At the r²SCAN level, the (211) surface of Zn₈Se₇S (#216) shows a γ_surf of 0.72 J m⁻².
At the r²SCAN level, Sc5Sb4S (I4/mmm) shows an elongation of the equilibrium crystal shape of 1.01, a flatness of the Wulff construction of 1, a relative area of the most exposed facet family in the Wulff construction of 67 %, a mean specific surface energy of the Wulff polyhedron of 0.47 J m⁻², a formation energy E_f of 5 nm NPs of -1.164 eV per atom and a sphericity of the Wulff shape of 0.81.
According to r²SCAN+rVV10, the (100) surface of VTa₂Zn₂O₈ (#15) has an electron affinity (semilocal DFT) of 1.96 eV and a semilocal ionization energy of 2.95 eV.
At the r²SCAN level, the (110) surface of InLaSrO₄ (#26) shows an E_vac − E_VBM of 4.25 eV.
According to r²SCAN, Cr47FeC48 (P-62m) has a ρ_calc of 6.51 g cm⁻³, a signed distance to the hull of all other phases (positive above) of 97 meV/atom, an E_coh of 5.47 eV per atom and an electronic density of states at the Fermi level N(E_F) of 0.29 per eV per atom.
At the r²SCAN level, ScPd2In2 (P-3m1) shows a ρ_calc of 8.13 g cm⁻³, a signed distance to the hull of all other phases (positive above) of 6 meV/atom, an E_coh of 4.15 eV per atom and an electronic density of states at the Fermi level N(E_F) of 0.32 per eV per atom.
At the r²SCAN level, the (114) surface of CaSb₂Se₂F₄ (#139) (remark: perhaps lowered by a distortion) shows a γ_surf of 0.20 J m⁻².
According to r²SCAN+rVV10, SbS2 (C2/m) has a ΔH_f of -0.26 eV per atom.
At the HSE level, a neutral Se-site vacancy in Zn₂CdMgSe₄ (#121) (Se-rich chemical potentials) shows an E_f of 3.56 eV.
According to HSEsol, InSc₁₁Bi₁₂O₄₈ (#5) has a calculated E_g^SOC of 2.83 eV, a ρ_calc of 7.32 g cm⁻³ and a signed distance to the hull of all other phases (positive above) of 34 meV/atom.
According to r²SCAN+U, FeLa₂LiO₆ (#148) has a largest atomic magnetic moment of 2.65 μ_B, a saturation magnetization of 0.00 T and an energetic preference for ferromagnetism over the lowest-lying alternative ordering of -9 meV per magnetic atom.
According to HSE, Na₂Cu(C₃H₂O₃N₃)₄·6H₂O (#2) has a calculated smallest direct gap of 4.85 eV.
According to r²SCAN, the (101̄0) surface of kotulskite (PdTe) (remark: on (10−10), next to Pd) has an energy barrier for H₂S dissociation from the molecularly adsorbed state (r²SCAN) of 0.86 eV, an activation barrier E_a for dissociative adsorption of H₂S(g) calculated with the r2SCAN functional of 0.72 eV and an E_TS(H₂S dissociation, r²SCAN) of 0.722 eV.
At the GGA-PBEsol level, CsCl-type AlPd shows a shear modulus of elasticity of 57 GPa and a tensile modulus of 154 GPa.
According to r²SCAN, a neutral O-site vacancy in PdNdKO₃ (#12) (remark: 4f moments left out) has a ΔM_tot per vacancy of 0.00 μ_B.
At the r²SCAN level, the (303̄1) surface of Ni₆LaSi₄ (#187) (ISPIN = 1) shows a γ_surf of 1.62 J m⁻².
According to r²SCAN, Au₃Ag₃Li (#176) has a total magnetic moment per atom of 0.00 μB/atom.
According to r²SCAN, Au₄Cu₃Mg (#139) has a bulk modulus B_0 of 137 GPa.
According to r²SCAN, a single scandium impurity atom in GaNb₂C MAX phase has a solution energy of Sc of -1.32 eV, a solution enthalpy ΔH_sol of Sc at the solid solubility limit of 0.00 eV and a volume change per Sc solute atom of 4.4 Å3.
At the r²SCAN level, the (111) surface of Sn₃CuBa₂ (#69) shows a non-dissociative H₂ adsorption energy with the r2SCAN functional of -0.13 eV.
According to r²SCAN, MgCa₃Te₄ (#166) has a shear modulus of elasticity of 26 GPa and a tensile modulus of 65 GPa.
At the r²SCAN+rVV10 level, NbTeSe (#160) shows a bulk modulus B_0 of 41 GPa.
According to r²SCAN, the (10-10) surface of Ca7GeRu16O48 (P31m) has a γ_surf of 1.48 J m⁻².
At the r²SCAN level, Tl₂GeO₃ (#36) shows a ΔH_f of -1.31 eV per atom.